Computed values

decomposition SiHCH₃* → SiCH₃* + H* over MnP-structured RhSi (011), Si termination, axes b < a < c by harmonic transition-state theory on r2SCAN+rVV10//rev-vdW-DF2 (remark: the same calculation in rev-vdW-DF2 missed its lab check on barriers) => decadic logarithm of the forward rate coefficient in s⁻¹ at 200 °C 9.2, decadic logarithm of the forward rate coefficient in s⁻¹ at 300 °C 9.9, decadic logarithm of the forward rate coefficient in s⁻¹ at 400 °C 10.3, log10(k_rev/s⁻¹) at 300 °C, per site at unit coverages 9.4